* Al on Ga's site near the interface of amorphous SiO2 on amorphous InGaZnO4, 0.3 Å into the amorphous InGaZnO4 from interface 1: hybrid DFT (HSE06) (remark: one site in one model; shallow levels aren't counted) stable defect charge from VBM to CBM of amorphous InGaZnO4 0.00 e
* O vacancy in the vicinity of the a-InGaZnO4/a-Al2O3 interface, 3-coordinated site (all Al) in amorphous Al2O3, 4.2 Å away from interface 2: hybrid DFT (HSE06) (remark: one site in one model; shallow levels aren't counted; a lower structure may be missing) stable defect charge from VBM to CBM of amorphous InGaZnO4 2 e